Crystal & System & Theory & Remark & Initial-state chemical shift of the In 1s binding energy from its mean in the defect-free film [eV] & Initial-state chemical shift of the In 1s XPS binding energy from the same atom's defect-free value [eV] \\
\hline
amorphous In-Ga-Zn oxide (In:Ga:Zn = 10:1:1) & In atom (neighbours O at 2.14, 2.25, 2.25, 2.41 and 2.57 Å; H at 1.75 Å; nearest metal Zn at 3.06 Å; 1.75 Å from the defect) at an O vacancy holding one H (charge -1; as H on metal; the missing O was bonded to 4 In; nearest metals In at 2.0 Å, In at 2.5 Å, In at 2.5 Å, Ga at 2.7 Å and In at 3.2 Å) & DFT (r2SCAN) & not checked against measurements; a learned potential made the glass; it may ionize in a larger cell; metals trap two of the electrons, and in HSE06 such forms are almost never as stable as charge +1; includes a lasting rearrangement of the glass; without the cell's charged background, about 0.2 eV higher per unit of positive charge; with the core hole its sign may differ & 0.46 & -0.30 \\
amorphous 4:1:1 indium-gallium-zinc oxide & In atom (bonded to 5 O; 3.56 Å from the defect) at an O vacancy (charge +2; the missing O was bonded to 4 In; nearest metals In at 2.2 Å, In at 2.4 Å, In at 2.5 Å, In at 2.7 Å and In at 3.6 Å) & DFT (r2SCAN) & not checked against measurements; a learned potential made the glass; without the cell's charged background, about 0.2 eV higher per unit of positive charge; with the core hole its sign may differ & 0.47 & 0.24 \\
amorphous 2:1:1 indium-gallium-zinc oxide & In atom (bonded to 6 O; 3.76 Å from the defect) at interstitial H (charge -1; as a hydroxyl; nearest metals In at 2.4 Å, Ga at 2.5 Å, In at 2.8 Å, In at 2.8 Å and In at 3.2 Å) & DFT (r2SCAN) & not checked against measurements; a learned potential made the glass; it may ionize in a larger cell; metals trap two of the electrons, and in HSE06 such forms are almost never as stable as charge +1; includes a lasting rearrangement of the glass; without the cell's charged background, about 0.2 eV higher per unit of positive charge; with the core hole its sign may differ & 0.06 & 0.01 \\
amorphous In-Zn oxide (In:Zn = 2:1) & In atom (bonded to 5 O; 3.97 Å from the defect) at interstitial H (charge +1; as a hydroxyl; nearest metals In at 2.5 Å, In at 2.6 Å, Zn at 2.7 Å, In at 2.8 Å and Zn at 2.9 Å) & DFT (r2SCAN) & not checked against measurements; a learned potential made the glass; without the cell's charged background, about 0.2 eV higher per unit of positive charge; with the core hole its sign may differ & 0.12 & 0.02 \\